CaBaI₄ in P2/c by r²SCAN+rVV10 → E_form -1.93 eV/atom